Computed values

HSE predicts that CsH2N (space group Cm) has a volume of 20 Å³ per atom.
AM05 gives AlAuTe2 (space group I-42d) a volume of 30 Å³ per atom.